BaLa3Ga4 in Pmmn by r2SCAN => maximum magnetic moment on an individual atom 0.11 μB, saturation magnetization 0.04 T, absolute spin polarisation at the Fermi level 10 %
GdAg₁₁GaAs₃Se₁₆ in Cm, No. 8 by r²SCAN+rVV10 (remark: the magnetic order is undecided) => maximum magnetic moment on an individual atom 6.98 μB, saturation magnetization 0.10 T, energy change from FM to the most stable non-FM ordering -2 meV per magnetic atom